crystal  space group  case  functional  remark  result
bare Mo(110)  -  band of the twist of CH2 bonded to two Mo and N (one mode per cell) at the reacting site after the step NMe2* → MeN=CH2* + H* (earlier: NMe2 is adsorbed alone), 1.1 nm² cell  r2SCAN+rVV10  such values missed their lab check in r2SCAN+rVV10; the product may have lower forms  ν̃_harm 1045 cm⁻¹; harmonic vibrational frequency upon H-to-D isotopic substitution 786 cm⁻¹
β-Si3N4(0001) with NH2 and NH coverages of 6.0 and 6.0 nm⁻²  -  band of the Si-N stretch of NH2 bonded to Si (3 modes per cell) at the reacting site before the step N-H* + Mo(NtBu)2(NMe2)2 → N-Mo(NtBu)2(NMe2)* + HNMe2, supercell cross-section 1.5 nm²  DFT-PBEsol  such values missed their lab check in r2SCAN+rVV10  intensity-weighted average harmonic wavenumber 827 cm⁻¹
Ge(100)-(2×1):H,SH (one of each per dimer, SH at the same end of every dimer in a row)  -  band of the symmetric C-H stretch of CH3 bonded to N (6 modes per cell) at the reacting site after the step S-H* + Hf(NMe2)4 → S-Hf(NMe2)3* + HNMe2, supercell cross-section 1.3 nm²  r2SCAN+rVV10  the product may have lower forms  intensity-weighted average harmonic wavenumber 2940 cm⁻¹; anharmonicity-corrected wavenumber (Morse model) 2808 cm⁻¹; harmonic vibrational frequency upon H-to-D isotopic substitution 2110 cm⁻¹
cubic AlAs  -  complex formed by Si on the Al site and C on the As site, charge 0, C3v symmetry, local vibrational mode: the 4th highest of 5 found about its light atoms, 2-fold degenerate, in a phonon gap  DFT-r2SCAN  its lab check passed, but had no case like this; further local modes may be missing  ν_harm 261 cm⁻¹; harmonic frequency with the defect's ²⁸Si replaced by ³⁰Si 261 cm⁻¹; vibrational frequency in the harmonic approximation with the defect's C labelled as ¹³C rather than ¹²C 260 cm⁻¹
3C-SiC  F-43m  complex formed by H in an interstitial position and N on the C site, 3C polytype, charge 0, C2v symmetry, local vibrational mode: the 3rd highest of 4  RPBE at r2SCAN's lattice  -  ν_harm 1341 cm⁻¹
amorphous SiO2 surface model (OH coverage = 4.1 nm⁻²)  -  band of the torsion of OH bonded to Si (one mode per cell) at the reacting site before the step O-H* + SiMe3(OEt) → O-SiMe2(OEt)* + CH4, supercell cross-section 1.5 nm²  r2SCAN+rVV10  such values missed their lab check in r2SCAN+rVV10; one small patch, and a learned potential made the glass; less sure, as it couples to atoms that were held  ν̃_harm 504 cm⁻¹; harmonic vibrational frequency upon H-to-D isotopic substitution 365 cm⁻¹
ZB GaAs  -  complex formed by Si on the Ga site and O on the As site, charge +2, Cs symmetry, local vibrational mode: the 3rd highest of 4  HSE06 at r2SCAN's lattice  -  harmonic frequency calculated in the 64-atom host supercell with one k-point 402 cm⁻¹
amorphous InGaZnO4 surface model (OH coverage = 6.9 nm⁻²)  -  band of the antisymmetric W-O stretch of O bonded to Ga and W (mixed with the Ga-O stretch of O bonded to Ga and W; one mode per cell) at the reacting site after the step O-H* + O-WF5* → (O)2WF4* + HF (earlier: WF6 binds at O-H and loses F as HF), supercell cross-section 1.2 nm²  DFT-PBEsol  such values missed their lab check in r2SCAN+rVV10; one small patch, and a learned potential made the glass; the product may have lower forms  ν̃_harm 791 cm⁻¹
amorphous HfO2 with 6.7 OH per nm²  -  band of the bend of OH bonded to two Hf (the 3rd highest in wavenumber of 5 such; one mode per cell) at the reacting site before the step O-H* + MoO2Cl2 → O-MoO2Cl* + HCl, 1.2 nm² cell  r2SCAN+rVV10  such values missed their lab check in r2SCAN+rVV10; one small patch, and a learned potential made the glass  ν̃_harm 759 cm⁻¹; harmonic vibrational frequency upon H-to-D isotopic substitution 617 cm⁻¹
Al2O3(0001) (α phase, bare surface)  -  band of the antisymmetric N-C stretch of CH3 bonded to N (the higher in wavenumber of 2 such; one mode per cell) at the reacting site after the step SiMe2(NMe2)2 → SiMe2(NMe2)* + NMe2*, supercell cross-section 1.4 nm²  rev-vdW-DF2  such values missed their lab check in r2SCAN+rVV10; other bonds also changed, which the equation doesn't show; the product may have lower forms  ν̃_harm 1165 cm⁻¹
otherwise hydrogen-terminated Si(110) surface  -  band of the Si-H stretch of SiH bonded to three Si (2 modes per cell) beside the reacting site before the step SiH2Cl2(g) → SiH2Cl* + Cl* (at two bonded surface atoms (bare Si and bare Si)), supercell cross-section 1.3 nm²  rev-vdW-DF2  -  intensity-weighted average harmonic wavenumber 2069 cm⁻¹
zinc-blende InP  F-43m  complex formed by antisite P on the In sublattice and Mg on the In site, charge -1, C1 symmetry, local vibrational mode: the highest of 14 found about its light atoms  RPBE at r2SCAN's lattice  further local modes may be missing  harmonic frequency calculated in the 64-atom host supercell with one k-point 414 cm⁻¹
HfZrO4  Pc  complex formed by H in an interstitial position and La on the Zr site, polar orthorhombic phase, Hf and Zr in alternate (001) planes, charge -2, C1 symmetry, local vibrational mode: the 3rd highest of 3  PBEsol at r2SCAN's lattice  -  harmonic frequency calculated in the 96-atom host supercell with one k-point 1082 cm⁻¹
2H-WSe2  -  complex formed by P on the Se site and O on the Se site, 2H polytype, at the measured lattice, charge 0, C1 symmetry, local vibrational mode: the highest of 7  DFT-r2SCAN  -  ν_harm 524 cm⁻¹; harmonic vibrational frequency with ¹⁸O substituted for ¹⁶O at the defect O atom 496 cm⁻¹
TiN(111) with a full layer of O where the next N would be and H on 1/3 of those O  -  band of the rock of CH3 bonded to Si (mixed with the antisymmetric Si-C stretch of CH3 bonded to Si; the 2nd highest in wavenumber of 3 such; 2 modes per cell) at the reacting site after the step O-H* + SiMe3(NMe2) → O-SiMe3* + HNMe2, supercell cross-section 0.9 nm²  rev-vdW-DF2  such values missed their lab check in r2SCAN+rVV10; an idealized termination; the product may have lower forms  intensity-weighted average harmonic wavenumber 760 cm⁻¹
adsorbate-free Ru(0001)  -  band of the C-C stretch of CH3 bonded to C (mixed with the rock of CH3 bonded to C; the higher in wavenumber of 2 such; one mode per cell) at the reacting site after the step AlMe2(OiPr) → AlMe(OiPr)* + Me*, supercell cross-section 1.0 nm²  rev-vdW-DF2  such values missed their lab check in r2SCAN+rVV10; the product may have lower forms  ν̃_harm 1115 cm⁻¹